DFT results

LAK on r2SCAN geometries gives a Ga atom (bonded to 4 O; to 6 O without the defect; 2.14 Å from the defect) at an O vacancy holding one H (charge +1; as H on metal; the missing O was bonded to 2 In, 1 Ga and 1 Zn; nearest metals In at 2.1 Å, Ga at 2.1 Å, In at 2.2 Å, Zn at 2.4 Å and Zn at 3.4 Å) in amorphous InGaZnO_x (In/Ga/Zn molar ratio 4/1/1) (remark: such values missed their lab check; a learned potential made the glass) a gallium-71 quadrupolar coupling C_Q of -25.5 MHz.
HSE06 on r2SCAN geometries gives a Ga atom (bonded to 5 O; to 4 O without the defect; 2.58 Å from the defect) at interstitial H (charge -1; as H on metal; nearest metals In at 1.9 Å, In at 2.0 Å, Ga at 2.6 Å, In at 2.9 Å and Ga at 3.4 Å) in amorphous ternary oxide containing indium and gallium in a mole ratio of 1 to 1 (remark: such values missed their lab check; a learned potential made the glass; usually not the lowest form at this charge; includes a lasting rearrangement of the glass) a gallium-71 quadrupolar coupling C_Q of -10.3 MHz.
HSE06 on r2SCAN geometries gives a Ga atom (bonded to 4 O; 3.92 Å from the defect) at an O vacancy holding two H (charge +2; as one H on metal and a hydroxyl; the missing O was bonded to 3 In and 1 Zn; nearest metals In at 2.0 Å, Zn at 2.1 Å, In at 2.3 Å, In at 2.7 Å and Ga at 3.1 Å) in amorphous In-Ga-Zn oxide (In:Ga:Zn = 4:2:3) (remark: such values missed their lab check; a learned potential made the glass) a gallium-71 quadrupolar coupling C_Q of 20.4 MHz.
LAK on r2SCAN geometries gives a Ga atom (bonded to 4 O; 2.88 Å from the defect) at interstitial H (charge -1; as H on metal; nearest metals In at 1.8 Å, Zn at 2.0 Å, Ga at 2.9 Å, Ga at 3.0 Å and Ga at 3.2 Å) in a-InGaZnO4 (remark: such values missed their lab check; a learned potential made the glass; usually not the lowest form at this charge; includes a lasting rearrangement of the glass) a gallium-71 quadrupolar coupling C_Q of 13.3 MHz.